{"formula": "GaN", "case": "S–vacancy defect pair (S(N)–v(Ga)), charge 0, spin 1, about C1 symmetry, nucleus: Ga with 4 N at 1.93 to 1.97 Å, 1.93 Å from the atom with the most spin", "xc": "DD-PBE0 on HSE06 geometries", "remark": "the isotropic part lacks core polarization", "⁶⁹Ga isotropic hyperfine coupling [MHz]": -45.6, "Ga-69 dipolar hyperfine constant A_dip (A∥ = A_iso + 2A_dip) [MHz]": 0.39}